Calculated properties

Within PBE0-D3(BJ)/SMD//B3LYP-D4, the aqueous cleavage of the Si-N bond of Si(NH2)3-NHSiH3 (a cluster model of silicon nitride) by HO2⁻ (keeping its O-O bond) (with 3 extra explicit water molecules and 1 M etchant, via an associative route) (remark: this method missed its lab check; ωB97M-V's Si-N barriers are far below those from measured etch rates) is found to have a Gibbs energy of activation at 25 °C taken as the largest increase from the reactants or any preceding minimum of 55.6 kJ mol⁻¹ and a log10(k_Eyring/s⁻¹) per bond at 25 °C with 1 mol/L etchant of 3.1. a pair of neutral Cs and Ir atoms in vacuum (lowest-energy state found, zero impact parameter, as a function of c.m. collision energy) was studied in scalar-relativistic MP2 (remark: not checked against measurements; lacks spin-orbit coupling, which matters here), where its internuclear separation at closest approach for E = 1 eV equals 1.923 Å, its internuclear separation at closest approach for E = 3 eV equals 1.853 Å, its internuclear separation at closest approach for E = 10 eV equals 1.706 Å, its internuclear separation at closest approach for E = 30 eV equals 1.515 Å and its internuclear separation at closest approach for E = 100 eV equals 1.264 Å. AlH(CH₃)₂Cl(ads) → Al(CH₃)₂Cl(ads) + H(ads) on CoAl(110) with mixed Al/Co termination was studied in r2SCAN+rVV10//rev-vdW-DF2 (remark: the same calculation in rev-vdW-DF2 missed its lab check; the barrier may be too low, as DFT didn't follow the whole path; the slab's lower magnetic state isn't used), where its activation energy from the adsorbed reactant equals 0.35 eV. Within B3LYP-D4/C-PCM, the fourth transition state in the aqueous cleavage of the Si-N bond of Si(OH)3-N(SiH3)2 (a cluster model of silicon nitride) by HF with H3PO4 (3 further explicit waters, etchant at 1 mol/L, its parts already together, associative path; at this point: H transfer) is found to have a Si–N distance to the leaving group of 1.879 Å and an abs(ν_imag) of 623 cm^-1. Within LAK on r2SCAN geometries, a Zn atom (bonded to 5 O; 3.99 Å from the defect) at interstitial H (charge -1; as a hydroxyl; nearest metals Ga at 2.4 Å, Zn at 2.6 Å, Zn at 2.8 Å, In at 2.9 Å and Ga at 3.0 Å) in amorphous oxide with a metal composition of In:Ga:Zn = 4:2:3 (remark: such values missed their lab check; a learned potential made the glass; metals trap two of the electrons, and in HSE06 such forms are almost never as stable as charge +1) is found to have a ⁶⁷Zn C_Q of 19.1 MHz. An In atom (bonded to 5 O and 1 H; to 5 O without the defect; 2.06 Å from the defect) at an O vacancy holding two H (charge 0; as two H on metals; the missing O was bonded to 3 In; nearest metals In at 2.0 Å, In at 2.1 Å, In at 2.3 Å, In at 2.8 Å and In at 3.3 Å) in indium zinc oxide (amorphous, 5 In per 1 Zn) was studied in HSE06 on r2SCAN geometries (remark: such values missed their lab check, which had only other elements; a learned potential made the glass), where its nuclear quadrupole interaction constant C_Q(¹¹⁵In) equals 69 MHz. Within HSE06 (partly with r2SCAN force constants) + T-matrix and Boltzmann transport, a P substitutional on Ga in Ga1 In1 O4 Zn1 (space group R3m) (ordered cell, q = +2, no phonon-electron scattering, n_def = 1e20 cm⁻³, isotropic average) (remark: the same calculation in r2SCAN missed its lab check on dopants that give free carriers; the defect's scattering is probably a little low; the real, disordered material conducts heat much less well) is found to have a lattice thermal conductivity at 300 K with defect scattering from force-constant changes only of 21.2 W/(m·K). Within ωB97M-V//r2SCAN+rVV10, SiH₃Cl adsorption on OH- and H-covered Si(100)-2×1, one OH and one H per dimer, all OH on the same side of the row (molecularly adsorbed at 0.85 per nm²) (remark: not checked against measurements) is found to have an adsorption energy (negative if bound) of -0.46 eV. An O atom (bonded to 2 Ga and 1 Zn; 2.01 Å from the defect) at interstitial H (charge +1; as a hydroxyl; nearest metals Zn at 2.3 Å, Ga at 2.4 Å, Ga at 2.8 Å, Zn at 3.0 Å and Zn at 3.1 Å) in gallium zinc oxide (amorphous, 1 Ga per 2 Zn) was studied in HSE06 on r2SCAN geometries (remark: such values missed their lab check; a learned potential made the glass; includes a lasting rearrangement of the glass), where its ¹⁷O quadrupole coupling C_Q (eQV_zz/h) equals 3.97 MHz. Cu2 S2 Tl1 (space group I4/mmm) (r²SCAN geometry) was studied in r2SCAN with spin–orbit coupling, where its ⟨vF⟩ equals 3.57 ×10⁵ m/s. Within transition-state theory on optB88-vdW//r2SCAN+rVV10, the reaction [C4H9O3P]H* + MoO2Cl2 → [C4H9O3P]MoO2Cl* + HCl at a full inhibitor layer of butylphosphonic acid (bound by BuPO3H2 + OH* → PC4H10O3* + H2O; 3.4 per nm²), less one molecule per cell, on a-SiO₂ with an OH site density of 4.1 sites/nm² (A = 1.45 nm², P = 10 Pa) (remark: not checked against measurements; one patch of a glass that a learned potential made; the slab has a lower form; with estimated vibrations) is found to have a log10 of the fraction of impinging molecules that react at 400 °C of -0.3. Within B3LYP-D4/C-PCM, the aqueous cleavage of the Si-O bond of SiH-O at a corner of the cage Si4O6, whose other corners bear H (a cluster model of hydrogen silsesquioxane) by OH⁻ (3 further explicit waters, etchant at 1 mol/L, associative path) (remark: this method missed its lab check; rough, as its top isn't a saddle) is found to have a Gibbs free energy increase at 25 °C between the two points that define the ωB97M-V barrier of 38.8 kJ mol⁻¹. the gas-phase dissociation MoOCl(NH2)⁺ → MoCl(NH2) + O⁺ was studied in ωB97M-V//ωB97X-D3(BJ) (remark: not checked against measurements), where its E_diss at 0 K equals 12.05 eV. Within PBEsol (partly with r2SCAN force constants) + T-matrix and Boltzmann transport, a Co substitutional on Al in alpha-Al₂O₃ (1 × 10^20 defects per cm^3, each with charge -1 and 3 unpaired electrons, no scattering by free carriers, mean over crystal directions) (remark: the same calculation in r2SCAN missed its lab check on dopants that give free carriers; the defect's scattering is probably a little low; leaves out scattering by the defect's spin or reorientation) is found to have a lattice thermal conductivity at 300 K with a boundary scattering length of 20 nm of 11.1 W/(m·K), a lattice thermal conductivity at 300 K with a boundary scattering length of 100 nm of 17.5 W/(m·K) and a lattice thermal conductivity at 300 K with a boundary scattering length of 1000 nm of 25.4 W/(m·K). (cyclopentadienyl)tris(dimethylamido)hafnium adsorbed on a full inhibitor layer of butyl(dimethylamino)dimethylsilane (bound by SiMe2(nBu)(NMe2) + H* → SiC6H15* + C2H7N; 2.5 per nm²), less one molecule per cell, on a-HfO₂ with an OH site density of 6.7 sites/nm² (A = 1.19 nm², P = 10 Pa) was studied in transition-state theory on ωB97M-V//r2SCAN+rVV10 (remark: not checked against measurements; one patch of a glass that a learned potential made; with estimated vibrations), where its log10(equilibrium coverage) of the molecularly adsorbed species at 250 °C, as a fraction of sites and with reactions neglected equals -5.6. Within DFT (r2SCAN), a Ga atom (bonded to 4 O at 1.77 to 1.87 Å) in gallium zinc oxide (amorphous, 5 Ga per 1 Zn) (sample 1, generated by quenching, no defect introduced) (remark: such values missed their lab check; a learned potential made the glass) is found to have a NQCC C_Q for Ga-71 of -18.2 MHz and an EFG tensor asymmetry of 0.52. S2 Ta3 (space group Aem2) (r2SCAN-relaxed structure, c < a < b) was studied in LAK + Boltzmann transport with a constant mean free path (remark: the same calculation in r2SCAN missed its lab check; its Fermi surface is small, so slight doping could change this greatly; so anisotropic that a polycrystal's value can lie far from the mean), where its ordinary low-field Hall coefficient RH for B ∥ a at 295 K (negative for electrons) equals 247 ×10⁻¹⁰ m³/C, its ordinary RH (B ∥ b, B → 0, 295 K) equals 40.5 ×10⁻¹⁰ m³/C, its ordinary Hall coefficient R0 in the low-field limit (T = 295 K, H ∥ c, negative for electrons) equals -94.8 ×10⁻¹⁰ m³/C and its ordinary Hall coefficient R0 in the weak-field limit at 295 K, averaged over directions (negative for electron-like carriers) equals 64.4 ×10⁻¹⁰ m³/C. an isolated pair of neutral Cd and I atoms (lowest electronic state found, the interaction energy over the bare nuclei's repulsion) was studied in scalar-relativistic r2SCAN (remark: not checked against measurements), where its screening function at an interatomic distance of 1.4 Å equals 0.00196, its screening function at an interatomic distance of 1.5 Å equals 0.00139, its screening function at an interatomic distance of 1.6 Å equals 0.000976, its screening function at an interatomic distance of 1.8 Å equals 0.000449, its screening function at an interatomic distance of 2 Å equals 0.000161 and its screening function at an interatomic distance of 2.2 Å equals 6.91e-06. A Cl atom (in ClMoO2; bonded to Mo) of the adsorbed product of the step O-H* + MoO2Cl2 → O-MoO2Cl* + HCl on hydroxylated rutile SnO2(110), with 4.7 terminal OH and 4.7 bridging OH per nm² (0.78 nm⁻² coverage) was studied in HSE06 ΔSCF on r2SCAN+rVV10 geometries (remark: not checked against measurements; the product may have lower forms), where its ΔEB(Cl 2p3/2) relative to Mo-bonded Cl in MoO₂Cl₂ gas equals -2.22 eV. Within one-shot HSE06 on r2SCAN+rVV10 orbitals and geometries, a free-standing (100) film of 10 cation layers cut from rutile (P42/mnm) GeO2 (bare) (remark: not checked against measurements) is found to have a γ_surf (mean of both faces) of 1.04 J m⁻² and an energy difference ΔE relative to the bulk tetragonal rutile (P42/mnm) phase of 164.6 meV per cation. Within r2SCAN+rVV10, hexagonal layered ZnO with the atomic layers fixed flat (in-plane lattice fixed to that of wurtzite (0001) at +1% biaxial strain) (remark: not checked against measurements) is found to have a unit-cell edge length a of 3.258 Å and a c lattice parameter of 4.751 Å. The reaction Mg (adatom) + In (top layer) → Mg (top layer) + In (adatom) (an adatom's exchange into the top layer) on clean InN(10-10) (1.61 nm² cell) was studied in r2SCAN+rVV10 (remark: not checked against measurements), where its activation barrier equals 0.82 eV and its Eb,rev from an intermediate state equals 1.65 eV. Cp adsorbed on Rh(111) was studied in rev-vdW-DF2, where its net charge of the adsorbed species by Bader analysis equals -0.12 e, its work function change upon adsorption at one adsorbate per 1.01 nm² equals -0.87 eV and its largest harmonic frequency of the adsorbed species equals 3094 cm^-1. An O atom (bonded to 2 In and 2 Zn at 1.93 to 2.25 Å) in amorphous oxide with a metal composition of In:Ga:Zn = 5:1:6 (sample 1, generated by quenching, no defect introduced) was studied in r2SCAN with semicore states (remark: such values missed their lab check; a learned potential made the glass), where its ¹⁷O quadrupole coupling C_Q (eQV_zz/h) equals 2.19 MHz. interstitial F in a stack of orthorhombic Hf0.5Zr0.5O2 between TiN(111) electrodes with 5.6 more O per nm² (7.9 Å from the electrode's outer plane at interface 1, in the orthorhombic Hf0.5Zr0.5O2, 6.3×10¹³ per cm²) was studied in hybrid DFT (HSE06) (remark: one site in one model; run without spin), where its formal charge state of the defect at the electrode's EF equals -1 e, its number of electrons transferred from the defect to the electrode (Bader) equals -0.42, its nearest-neighbor distance of the F atom, to Hf equals 2.16 Å and its atoms-in-molecules (AIM) net charge on the fluorine atom equals -0.81 e. an isolated slab with 6 metal-atom layers built from bulk P42/nmc Hf₀.₅Zr₀.₅O₂ in the (101) orientation (indexed on a 3.6 × 3.6 × 5.2 Å cell, Hf and Zr in alternate planes, bare, doped with 1 La for Hf and 1 interstitial H per 45 Å² cell, dopants in the outermost cation layer) was studied in one-shot HSE06 on r2SCAN+rVV10 orbitals and geometries (remark: the same calculation in r2SCAN+rVV10 missed its lab check; the doped film is only metastable with the dopants in the middle), where its segregation energy E_seg relative to the centre of the film (negative if favourable) equals -2.577 eV per La. the second transition state in the aqueous cleavage of the Si-O bond of Si(OSiH3)2(NH2)-OSiH3 (a cluster model of silicon oxynitride) by OH⁻ (3 further explicit waters, etchant at 1 mol/L, associative path; at this point: Si-O breaks) was studied in B3LYP-D4/C-PCM, where its Si–O distance to the leaving group equals 2.442 Å and its abs(ν_imag) equals 134 cm^-1. the gas-phase reaction e + MoCl(CO)₄ → Mo(CO)₄ + Cl⁺ + 2e was studied in B2GP-PLYP-D3(BJ)//ωB97X-D3(BJ) (remark: not checked against measurements), where its Eth (thermochemical, 0 K) equals 15.86 eV. Within optB88-vdW//rev-vdW-DF2, cyclo[CH(O)CH2CH2CHCHCH2CH2CH] adsorbed on Cu(111) (remark: the same calculation in rev-vdW-DF2 missed its lab check) is found to have a formation energy referenced to gas-phase H₂O, CH₄ and H₂ of 7.97 eV. Within hybrid DFT (HSE06), interstitial Co in 4H-SiC (space group P63mc) (net spin 1 μB at charge 0 and 0 μB at charge -1) (remark: one charge is never the lowest (negative U)) is found to have an offset ΔQ of the potential energy curve minima for charge states 0 and -1 of 0.78 amu^½ Å and a max. atomic displacement, 0/-1 of 0.05 Å. Ru(acac)3* → Ru(acac)2* + acac* on H-precovered Ru(0001) (5.0 H/nm²) (1.59 nm² cell, acac: acetylacetonate) was studied in r2SCAN+rVV10//rev-vdW-DF2 (remark: the same calculation in rev-vdW-DF2 missed its lab check on clean surfaces' barriers; the search may have missed a lower arrangement of the layer; any barrier to entering the layer is left out; DFT didn't follow the whole path), where its energy of the activated complex relative to the reactant in the gas phase equals -3.23 eV. Within optB88-vdW//rev-vdW-DF2, the dissociation of star-shaped C4* into CCC* and C* on Ir(111) (star-C4: three bare carbon atoms around a fourth) (remark: not checked against measurements) is found to have a reaction energy at infinite separation of the adsorbed species of -0.31 eV.